First-principles data

Within DFT (r2SCAN), Y6CTe3S2 in C2/m is found to have a density of states at the Fermi level of 0.40 per eV per atom.

ZrNb3Fe8 in R3m was studied in DFT (r2SCAN), where its density of states at the Fermi level equals 0.85 per eV per atom.

Within DFT (r2SCAN), Sc5Pt4In in P4/mmm is found to have a density of states at the Fermi level of 0.55 per eV per atom.

Mn2TaSi in Fm-3m was studied in DFT (r2SCAN), where its density of states at the Fermi level equals 0.67 per eV per atom.

Ba4Pd2Ag in Cm was studied in DFT (r2SCAN), where its density of states at the Fermi level equals 0.49 per eV per atom.

SrLa3Al2 in Pmc21 was studied in DFT (r2SCAN), where its density of states at the Fermi level equals 0.90 per eV per atom.

Ni2WSe4 in I-42m was studied in r2SCAN+rVV10, where its density of states at the Fermi level equals 0.58 per eV per atom.

Sr6Al2Bi in Immm was studied in DFT (r2SCAN), where its density of states at the Fermi level equals 0.48 per eV per atom.

Sr3Zn4Si4 in Immm was studied in DFT (r2SCAN), where its density of states at the Fermi level equals 0.29 per eV per atom.

Within DFT (r2SCAN), SrCoIn4 in Cmcm is found to have a density of states at the Fermi level of 0.45 per eV per atom.

Within DFT (r2SCAN), Ti4ZnGeC2 in P-6m2 is found to have a density of states at the Fermi level of 0.38 per eV per atom.

BaNiGe3 in Cmcm was studied in DFT (r2SCAN), where its density of states at the Fermi level equals 0.42 per eV per atom.

MgPdPtGa in F-43m was studied in DFT (r2SCAN), where its density of states at the Fermi level equals 0.38 per eV per atom.

Mg2ZrNb3N6 in C2/m was studied in DFT (r2SCAN), where its density of states at the Fermi level equals 0.29 per eV per atom.

FePtSnO6 in P42nm was studied in r2SCAN+U, where its density of states at the Fermi level equals 0.24 per eV per atom.

Ca6Ag3Zn in P21/m was studied in DFT (r2SCAN), where its density of states at the Fermi level equals 0.67 per eV per atom.